Crystal & Case & Method & Remark & E(most strongly bound state found) − E(separated reactants) [eV] & ΔE$_{rxn}$ from the most strongly bound state found to the separated products [eV] \\
\hline
GaF$_3$(01$\bar{1}$2) plus one GaF$_3$ unit & ligand transfer F* + AlCl(CH3)2 → CH3* + AlFCl(CH3), which hands CH3 to the added Ga atom (originally bonded to 6 F), 2.01 nm² cell & RPBE//r²SCAN+rVV10 & not checked against measurements & -3.02 & 1.50 \\